| crystal | space group | functional | result |
|---|---|---|---|
| Mn3CrAl2B4 | Cm | DFT (PBEsol) | avg. distance from Mn to its 6 NNs 2.139 Å; avg. distance from Cr to its 6 NNs 2.131 Å |
| orthorhombic Cu2HfMn2Zn | Imm2 | r2SCAN meta-GGA | avg. distance from Mn to its 6 NNs 2.379 Å |